Si-C-H-N glass (21 at.% C, 13 at.% H and 11 at.% N, balance Si, ρ = 2.528 g/cm³) was studied in r2SCAN with HSE06's shift (remark: a learned potential made the glass; this method failed a lab check: refractive index), where its index of refraction at 633 nm equals 3.172.
Within r2SCAN+rVV10, Zr0.58Ba0.25Nb0.17O1.835 glass (remark: a learned potential made the glass) is found to have a material density of 5.204 g/cm^3, an E of 85.0 GPa, an avg. CN of cations of 6.50, a bond length averaged over all bonds of 2.303 Å and a per-atom formation energy of -3.46 eV atom⁻¹.